Compound, Functional, Remark, σ of ε(+1/0) over sites [eV], σ of ε(0/-1) over sites [eV], std. dev. among sites of the +1/0 transition energy level w.r.t. the VBM [eV], std. dev. among sites of the 0/-1 transition energy level w.r.t. the VBM [eV]
amorphous InGaZnO4 (quenching rate = 3 K/ps) with one O atom replaced by N, HISS, "a learned potential made the glass; not checked against measurements, and a related check on crystals missed; a single hole may be bound too weakly", 0.37, 0.39, 0.33, 0.41